crystal; symmetry; case; theory; remark; result
baddeleyite-type HfO2; -; La–Y defect pair (La_Hf–Y_Hf), charge -1, spin 1/2, about C1 symmetry, nucleus: O with 3 Hf at 2.13 to 2.21 Å and 1 La at 2.43 Å, 4.44 Å from the atom with the most spin; HSE06 hybrid DFT; this charge is never the stable one; "smallest-magnitude principal value of the ¹⁷O hyperfine tensor -1.20 MHz; ¹⁷O HFC principal value Aii (second largest in magnitude) -1.25 MHz; ¹⁷O principal hyperfine coupling constant (largest in magnitude) -7.63 MHz; core-polarization contribution to the ¹⁷O isotropic hyperfine coupling constant 1.72 MHz"
Mo3Si; #223; helium trapped by the molybdenum vacancy, He at Mo vacancy, 2 Mo and 4 Si neighbours, vacancy formation included, He gas and elemental Mo references; RPBE on rescaled r2SCAN geometries; not checked against measurements; "solution energy E_sol excluding zero-point energy 3.63 eV; ZPE-corrected solution energy (ZPE from r2SCAN) 3.72 eV"
reaction Mo((CH3)3CN)2Cl2* → Mo(CH3C(CH2)(CH3)N)((CH3)3CN)Cl2* + H* on Mo(110) precovered with 9.1 NH per nm²; -; in-plane cell area 1.75 nm²; optB88-vdW//rev-vdW-DF2; "the same calculation in rev-vdW-DF2 missed its lab check on clean surfaces' barriers; the layer rearranges into a higher form than its reference, and a lower one may exist; the layer has a lower arrangement that the search missed"; Ea from the adsorbed reactant 1.12 eV
amorphous oxide with a metal composition of In:Ga:Zn = 2:3:1; -; "Ga atom (bonded to 4 O; 2.87 Å from the defect) at interstitial H (charge -1; as a hydroxyl; nearest metals Zn at 2.4 Å, Zn at 2.5 Å, In at 2.6 Å, Ga at 2.9 Å and Ga at 3.3 Å)"; HSE06 on r2SCAN geometries; "such values missed their lab check; a learned potential made the glass; metals trap two of the electrons, and in HSE06 such forms are almost never as stable as charge +1; includes a lasting rearrangement of the glass"; ⁷¹Ga C_Q 20.1 MHz
AlAs; #216; (111) biaxial tension, equal in-plane strains, zero out-of-plane normal stress; HSE06 on r2SCAN geometries; on a coarse k-mesh that may miss the band edges; bandgap at the r2SCAN peak stress 0.54 eV
orthorhombic Sb2Se3; #62; Au substituting for Sb (Au_Sb), Wyckoff position 4c, 6-fold coordinated by Se, mean distance 2.95 Å, elemental reservoirs; r2SCAN+rVV10 with HSE06 band edges; not checked against measurements; "formation energy (EF = Eg/2) 1.19 eV; equilibrium charge state for a mid-gap Fermi level -1 e"
α-quartz SiO2(10-10) with 7.6 vicinal silanols per nm²; -; "etch step (*O)2SiF2 + HF(g) + H2O(g) → (*O)SiF3 + *OH + H2O(g) (HF breaking the Si-O back bond, with H2O as the proton's relay; once the site has reacted with 1 HF), simulation cell of 1.31 nm²"; HSE06-D3(BJ)//r2SCAN+rVV10; not checked against measurements; "E(slab with both reactants co-adsorbed) − E(slab) − ΣE(isolated molecules) -1.24 eV; E(separated products) − E(separated reactants) -0.22 eV; reaction energy from separated reactants to separated products at the most favorable site found -0.48 eV; energy change on forming the adsorbed products from the separated reactants -0.21 eV"
O vacancy near the SiO2/Si0.75Ge0.25(110) interface, Si0.75Ge0.25 coherently strained to Si; -; a-SiO2 side, 3.5 Å from interface 1, site with 2 Si nearest neighbors; TASK; "one site in one model; shallow levels aren't counted"; charge state stable throughout the band gap of Si0.75Ge0.25 0.00 e
4H-SiC(000-1), with one H on each top C atom, after adsorbing 2.0 H per nm²; -; 0.98 nm² cell; rev-vdW-DF2//r2SCAN+rVV10; "a rebuilt layer, which a real surface needn't reach; on the hexagonally stacked one of this polytype's two terraces; r2SCAN+rVV10 missed its lab check on level shifts"; shift of the vacuum level from the unmodified surface, relative to the potential deep in the slab 0.22 eV
pristine Rh(111); -; "Cl atom (bonded to Mo, and to 2 Rh of the surface; one of 2 alike) of intact adsorbed MoOCl4, surface coverage 1.01 nm⁻²"; RPBE ΔSCF on r2SCAN+rVV10 geometries; "not checked against measurements; at best metastable, as a reacted form is lower"; BE(Cl 2p3/2) + Φ(adsorbate-free surface) − BE(Cl 2p3/2, Cl bonded to Mo in MoOCl4 gas) -1.79 eV
amorphous Ga-Zn mixed oxide with a molar Ga-to-Zn ratio of 1:5; -; "Zn atom (bonded to 5 O; 3.86 Å from the defect) at interstitial H (charge -1; as a hydroxyl; nearest metals Zn at 2.4 Å, Zn at 2.5 Å, Zn at 2.5 Å, Zn at 2.8 Å and Zn at 3.1 Å)"; r2SCAN meta-GGA; "not checked against measurements; a learned potential made the glass; it may ionize in a larger cell; metals trap two of the electrons, and in HSE06 such forms are almost never as stable as charge +1; without the cell's charged background, about 0.2 eV higher per unit of positive charge; with the core hole its sign may differ"; "initial-state Zn 1s core-level binding energy shift relative to the Zn average in the defect-free film -0.23 eV; Zn 1s BE shift (initial state only, same atom, defective minus pristine) 0.16 eV"
ZnF2 surface with (110) orientation; -; ligand transfer F* + B(CH3)3 → CH3* + BF(CH3)2, which hands CH3 to a top Zn atom (originally bonded to 5 F), surface area of 1.65 nm² per cell; HSE06-D3(BJ)//r2SCAN+rVV10; not checked against measurements; "initial-state adsorption energy E_ads (negative values indicate binding) -0.70 eV; E_rxn, isolated reactants to isolated products 0.62 eV; energy of the adsorbed product state with respect to the separated reactants -0.10 eV; E_des of the gaseous product 0.72 eV"
loss of H⁺ and H2O from [Au(C2H7NO)(H2O)3]³⁺ in aqueous solution, giving [Au(C2H6NO)(H2O)2]²⁺; -; ligand, in any protonation state: ethanolamine; r2SCAN-D4/SMD//B3LYP-D4 with 12 explicit outer waters; "the same calculation in ωB97M-V/SMD missed its lab check; the method's mean absolute error on like measurements is 2.6 log units"; −log₁₀ Ka (T = 25 °C) -6.3
amorphous HfO2 sandwiched between Ti3AlC(001) electrodes; -; "O atom (bonded to 3 Hf at 2.03 to 2.29 Å; 3.3 Å from the defect's centre; 4.4 Å into the amorphous HfO2 from the electrode's outer plane) at interstitial O (1.8 Å into the amorphous HfO2 from the electrode's outer plane) in a stack"; r2SCAN ΔSCF; "atoms' shifts narrowly missed their lab check; one small model of the interface; the stack's own moments are left out; the shift's zero is unsure by a few tenths of an eV"; O 1s core-level shift relative to the mean binding energy 3 to 5.5 Å from the metal in defect-free amorphous HfO2 0.24 eV
the fourth transition state in the aqueous cleavage of the Ge-O bond of GeF3-OSi(OH)3 (a cluster model of a silicate of Ge) by H2O2 (keeping its O-O bond); -; "3 further explicit waters, etchant at 1 mol/L, associative path; at this point: Ge-O breaks"; B3LYP-D4/C-PCM; -; "d(Ge–O) for the bond to the leaving group 2.761 Å; imaginary frequency magnitude 61 1/cm"
amorphous In-Zn mixed oxide with a molar In-to-Zn ratio of 2:1; -; "O atom (neighbours In at 2.08 Å (which has 6 O), In at 2.10 Å (5 O), In at 2.14 Å (5 O); 2.88 Å from the defect) at an O vacancy (charge 0; the missing O was bonded to 3 In; nearest metals In at 1.6 Å, In at 2.0 Å, In at 2.3 Å, In at 3.6 Å and In at 3.6 Å)"; r2SCAN with half a core hole; "such values missed their lab check; a learned potential made the glass; it may ionize in a larger cell"; "ΔE_onset (O K-edge XAS, relative to the same atom without the defect) -0.26 eV; O K-edge XANES centroid shift (same atom, with defect minus without) -0.17 eV"
Si2Ti; #63; bromine trapped by the titanium vacancy, nearest neighbors of Br: 8 Si; r2SCAN meta-GGA; rough, from a coarse k-mesh; relaxation volume 18.6 Å³
nonpolar orthorhombic Pbcn polymorph of HfO2 at an La cation fraction of 12.5% and a compensating O-vacancy site fraction of 3.12%; -; epitaxially strained to the (001) plane of the polar phase at -2% biaxial strain, in its own lowest-energy orientation, single Hf28La4O62 SQS; r2SCAN+rVV10; -; "mean Bader charge on La atoms 2.15 e; mean Bader charge on Hf atoms 2.72 e; mean Bader charge on O atoms -1.36 e"
Nb3Al; Pm-3n; free-standing 1.01 nm thick (110) film, 11 atomic layers, both faces Nb-terminated and cut 0.92 Å above the next Al layer; PBEsol on rescaled r2SCAN geometries; functionals differ widely on its moments; N(EF) 1.45 states/(eV atom)
SiHCl3(a) → SiCl3(a) + H(a) on Si-terminated TaSi2(10-12) predosed to a coverage of 7.9 Br atoms/nm²; -; in-plane cell area 1.53 nm²; harmonic transition-state theory on optB88-vdW//rev-vdW-DF2; "the same calculation in rev-vdW-DF2 missed its lab check on clean surfaces' barriers; the surface itself rearranges; the layer has a lower arrangement that the search missed; the barrier may be too high, as the path starts above the reactants' lowest state; the layer rearranges into a higher form than its reference, and a lower one may exist; may include a further rebuilding of the surface; may be too fast, as any rise to the separated fragments isn't counted"; "log10(kf/s⁻¹) at 200 °C -9.7; log10(kf/s⁻¹) at 300 °C -5.8; log10(kf/s⁻¹) at 400 °C -3.1"
bare (010) face of beta-Ga2O3; -; "C atom (bonded to 3 H and N; one of 8 alike) of intact adsorbed Hf(NMe2)4, surface coverage 0.73 nm⁻²"; r2SCAN+rVV10; "the surface is metastable, as it has a lower form; partly dissociated, with a bond stretched by over 18%; a bond of the surface opens"; "smallest bond length d(C–H) 1.09 Å; maximum C–H bond length 1.10 Å; length of the C–N bond 1.49 Å; vertical distance above the highest heavy atom of the adsorbate-free surface 2.2 Å"
second transition state of In-As bond rupture in the wet etching of InAs by aqueous OH⁻ (cluster model In(OH)2(H2O)-AsH2); -; "no further explicit waters, etchant at 1 mol/L, hydrolysis; at this point: H transfer"; ωB97M-V/SMD//B3LYP-D4; -; "Wiberg bond index (WBI) for the In-As bond to the departing group 0.05; central In atomic charge (IAO) 1.61 e; leaving-arsenic IAO charge -0.42 e"
hydroxylated anatase TiO2(001) at a terminal OH coverage of 4.7 nm⁻²; -; "O atom (in C8H19O3Ti; bonded to C and Ti; one of 2 alike) of the adsorbed product of the step O-Ti(OtBu)3* + H2O → O-Ti(OH)(OtBu)2* + tBuOH (earlier: Ti(OtBu)4 binds at O-H and loses OtBu as tBuOH), surface coverage 0.78 nm⁻²"; r2SCAN ΔSCF on r2SCAN+rVV10 geometries; "its lab check passed, but had no case like this; the real surface's full reconstruction is left out; the product may have lower forms"; "O 1s binding energy (referenced to the vacuum level of the adsorbate-free surface, calibrated to one measured line) 536.52 eV; O 1s CLS relative to the substrate component 0.87 eV; O 1s XPS shift due to initial-state effects, measured from the substrate's own peak 0.04 eV; final-state contribution to the O 1s core-level shift relative to the substrate peak 0.83 eV"
Si(100)-(2×1) with one NH2 and one H coadsorbed on each dimer in a non-alternating arrangement along the row; -; C atom (bonded to H, O and 2 C) of intact adsorbed AlMe2(OiPr), surface coverage 0.85 nm⁻²; PBEsol ΔSCF on r2SCAN+rVV10 geometries; not checked against measurements; C 1s binding energy shift relative to C bonded to H, O and 2 C in gas-phase AlMe2(OiPr) -1.85 eV